We ran GGA-PBEsol on NbSi5C6 (space group P3m1) and found that its lowest optical phonon at the zone centre (negative if imaginary) is -43.21 cm⁻¹.